Calculated properties

glassy InGaZnO<sub>4</sub>, O atom (bonded to 1 In and 2 Ga; 3.95 Å from the defect) at interstitial H (charge +1; as a hydroxyl; nearest metals Zn at 2.5 Å, Ga at 2.5 Å, In at 2.6 Å, In at 3.4 Å and In at 3.4 Å) | r²SCAN (remark: such values missed their lab check; a learned potential made the glass) | ¹⁷O quadrupolar coupling constant C_Q: 5.30 MHz | asymmetry parameter of the nuclear quadrupole interaction: 0.49